Si2H6 adsorbed on Si-terminated ZrSi2(021) (axes c < a < b); rev-vdW-DF2 (remark: a pose with a barely broken bond is lower; some starts fell apart, so it may be short-lived); shortest Si–Zr bond length between adsorbate and surface: 3.34 Å; shortest H–Zr bond length between adsorbate and surface: 2.08 Å; d_max(Si-H) within the adsorbate: 1.53 Å; intra-adsorbate Si–Si bond length: 2.35 Å